First-principles data

Formula	Case	Theory	Remark	Result
La- and W-codoped o-Hf0.5Zr0.5O2 (Pca2₁), La at 12.5% and W at 6.25% of the cation sublattice	stress-free, Hf13Zr13La4W2O64 SQS supercell, one configuration	r2SCAN+rVV10	-	effective coordination number of W 5.2; mean bond length of W 1.907 Å; effective coordination number of O 3.1; mean bond length of O 2.123 Å
W-doped t-HfO2 (P42/nmc) with 6.25% of cation sites substituted and 3.12% of cation sites vacant for charge compensation	stress-free, Hf29W2O64 SQS supercell, one configuration	r2SCAN+rVV10	the tetragonal cell is distorted, and is tetragonal only on average	effective coordination number of W 5.0; mean bond length of W 1.870 Å; effective coordination number of Hf 6.5; mean bond length of Hf 2.123 Å; effective coordination number of O 3.0; mean bond length of O 2.095 Å
m-phase Hf0.5Zr0.5O2 (P21/c) containing aluminum at 12.5% and tungsten at 6.25% of all cations	stress-free, Hf13Zr13Al4W2O64 SQS supercell, one configuration	r2SCAN+rVV10	-	effective coordination number of W 5.5; mean bond length of W 1.923 Å; effective coordination number of O 3.1; mean bond length of O 2.073 Å
non-polar orthorhombic (Pbcn) Hf0.5Zr0.5O2 with W on 6.25% of the cation sites and compensating vacancies on 3.12% of the cation sites	stress-free, one quasi-random Zr15Hf14W2O64 cell	r2SCAN+rVV10	-	effective coordination number of W 5.6; mean bond length of W 1.905 Å; effective coordination number of Hf 5.7; mean bond length of Hf 2.076 Å; effective coordination number of Zr 5.9; mean bond length of Zr 2.109 Å
charge-compensated W-doped polar orthorhombic HfO2 (Pca2_1) with W on 12.5% and vacancies on 6.25% of the cation sites	stress-free, Hf26W4O64 SQS supercell, one configuration	r2SCAN+rVV10	-	effective coordination number of W 5.0; mean bond length of W 1.891 Å; effective coordination number of Hf 6.5; mean bond length of Hf 2.118 Å; effective coordination number of O 2.9; mean bond length of O 2.073 Å
m-phase Hf0.5Zr0.5O2 (P21/c) containing aluminum at 6.25% and tungsten at 3.12% of all cations	stress-free, Zr15Hf14Al2WO64 SQS supercell, one configuration	r2SCAN+rVV10	-	effective coordination number of W 6.0; mean bond length of W 1.950 Å; effective coordination number of O 3.3; mean bond length of O 2.108 Å